Calculated properties

La2AgGa10 (I4/mmm) / r2SCAN (remark: metallic, and in good metals electrons carry most of the heat) / B/G ratio 2.20 / speed of sound (longitudinal) 4.19 km s⁻¹ / transverse wave speed cT 2.22 km s⁻¹ / average speed of sound 2.49 km s⁻¹ / Debye temperature θD 272 K / minimal lattice thermal conductivity (k_min) 0.65 W/m·K
RhPtIn (P63/mmc) / r2SCAN / Rh 4d partial density of states at the Fermi level per eV per Rh atom 0.90 / Pt 5d partial density of states at the Fermi level per eV per Pt atom 0.72 / In 5s partial density of states at the Fermi level per eV per In atom 0.039 / In 5p partial density of states at the Fermi level per eV per In atom 0.17
Mg2Pd6BP (P-1) / r2SCAN / main component Vzz of the EFG tensor at Mg -1.21 ×10²¹ V/m² / asymmetry parameter of the electric field gradient at Mg 0.31 / unsigned quadrupole coupling constant (QCC) of Mg 5.81 MHz / max. NQR freq. (Mg) 1.71 MHz / main component Vzz of the EFG tensor at B 0.33 ×10²¹ V/m² / asymmetry parameter of the electric field gradient at B 0.31
Ni2SeS (Cmm2) / r2SCAN / elastic tensor component C11 86.0 GPa / elastic tensor component C12 35.7 GPa / elastic tensor component C13 33.1 GPa / elastic tensor component C22 70.5 GPa / elastic tensor component C23 30.1 GPa / elastic tensor component C33 76.5 GPa
C32H26CuN8O10 (P-1) / r2SCAN+rVV10 / per-atom electron population of the occupied Cu(3d) states 9.3 / occupied Cu 3d band center relative to the valence band maximum -2.00 eV / per-atom electron population of the occupied C(2p) states 2.6 / occupied C 2p band center relative to the valence band maximum -5.37 eV / per-atom electron population of the occupied O(2p) states 4.6 / occupied O 2p band center relative to the valence band maximum -4.37 eV
SrYS2 (R-3m) / r2SCAN / bulk modulus 74 GPa
NaBi2PaS6 (R3) / r2SCAN+rVV10 / electron effective mass 14.00 m_e
ZnNiTi(PO4)3 (R3c) / HSE06 / size of the largest magnetic moment inside any nickel atomic sphere 1.06 μ_B
YMg5Sn6 (C2/m) / r2SCAN / unscreened Drude plasma energy 5.43 eV / lowest unscreened intraband plasma energy over electric-field directions 3.13 eV / energy of the lowest-lying plasmon 12.94 eV / LSPR quality factor −ε′/ε″ (λ = 633 nm) 0.29 / solar absorptance αs (opaque) 30 % / daylight transmission at 10 nm thickness 18 %
WNi3 (Pmmn) / r2SCAN (remark: metallic, and in good metals electrons carry most of the heat) / B/G ratio 2.57 / speed of sound (longitudinal) 5.66 km s⁻¹ / transverse wave speed cT 2.87 km s⁻¹ / average speed of sound 3.21 km s⁻¹ / Debye temperature θD 423 K / minimal lattice thermal conductivity (k_min) 1.2 W/m·K
YNb2Ni9 (R-3m) / r2SCAN / Y local moment -0.04 μ_B / Nb local moment 0.29 μ_B
In4Sn5 (C2/m) / r2SCAN / reflectance at 450 nm 87 % / reflectance at 550 nm 86 % / reflectance at 633 nm 82 % / reflectance at 650 nm 81 %
Cu5Au2Zn2 (C2) / r2SCAN / Bader partial charge averaged over Cu sites 0.10 e / Bader partial charge averaged over Au sites -0.63 e / Bader partial charge averaged over Zn sites 0.39 e
Cu5Au6 (Immm) / r2SCAN / elastic tensor component C44 55.8 GPa / elastic tensor component C55 4.9 GPa / elastic tensor component C66 62.0 GPa
K2CuBr4 (P4/mmm) / r2SCAN+rVV10 / effective mass of electrons in the (001) plane 5.3 m_e
PtSO4 (Ibam) / r2SCAN+rVV10 / B/G ratio 2.04 / speed of sound (longitudinal) 4.05 km s⁻¹ / transverse wave speed cT 2.20 km s⁻¹ / average speed of sound 2.46 km s⁻¹ / Debye temperature θD 317 K / minimal lattice thermal conductivity (k_min) 0.88 W/m·K